{"compound": "Hf-site Mg in the TiN(111)/o-phase Hf0.5Zr0.5O2/TiN(111) capacitor enriched in O by 5.6 atoms/nm²", "system": "at interface 1, 3.0 Å from the electrode's outer plane, bonded to 7 O, 6.3×10¹³ per cm²", "method": "hybrid DFT (HSE06)", "remark": "one site in one model; run without spin; only its sign was checked against measurements", "shift of the electron barrier (positive if the effective work function rises) [eV]": 0.31}
{"compound": "V_N in the a-HfO2/TiN(111) stack (two TiN(111) electrodes, O excess of 5.2 nm⁻²)", "system": "3.6 Å deep in the electrode from interface 1, site with 6 Ti nearest neighbours, areal density 8.6×10¹³ cm⁻²", "method": "DFT (PBEsol)", "remark": "one site in one model; the oxide holds a little charge at the Fermi level; only its sign was checked against measurements", "shift of the electron barrier (positive if the effective work function rises) [eV]": -0.01}
{"compound": "V_N in a TiN(001)/m-ZrO2(010)/TiN(001) stack", "system": "4.2 Å deep in the electrode from interface 1, site with 6 Ti nearest neighbours, areal density 9.2×10¹³ cm⁻²", "method": "hybrid DFT (HSE06)", "remark": "one site in one model; only its sign was checked against measurements", "shift of the electron barrier (positive if the effective work function rises) [eV]": -0.01}